compound & symmetry & functional & remark & density of states within about 0.4 eV of the Fermi energy [states/eV per atom] \\
\hline
Zr$_4$MoC$_5$ & R$\bar{3}$m & LDA & - & 0.260 \\
TaNbC$_2$ & R$\bar{3}$m & r2SCAN & - & 0.328 \\
Pt$_2$ZnCoO$_4$ & P2/m & WC & doubtful & 0.507 \\
Pt$_2$Al$_3$Ga & Pn$\bar{3}$m & PBEsol & doubtful & 0.338 \\